| Compound | Space group | Case | Functional | Remark | Result |
|---|---|---|---|---|---|
| MgCd4S4Te (100) | I-4m2 | 4.3 Å thick | DFT-PBE | - | mean distance to the nearest neighbour 2.486 Å; distance between the film's outermost nuclei 4.173 Å; shortest distance between two atoms 2.376 Å |
| orthorhombic platinum silicide (010) | Pnma | 10.8 Å thick | DFT-PBEsol | - | mean distance to the nearest neighbour 2.382 Å; distance between the film's outermost nuclei 8.987 Å; shortest distance between two atoms 2.331 Å |
| SnGeSe4 | P2/m | sheet, 3 ML | PBE+D3(BJ) | - | mean distance to the nearest neighbour 2.617 Å; height between the outermost atoms 15.05 Å; mean spacing of the layers 5.950 Å |
| LiFeP (100) | P4/nmm | 7.3 Å thick | DFT-PBEsol | doubtful | mean distance to the nearest neighbour 2.308 Å; distance between the film's outermost nuclei 5.533 Å; shortest distance between two atoms 2.129 Å |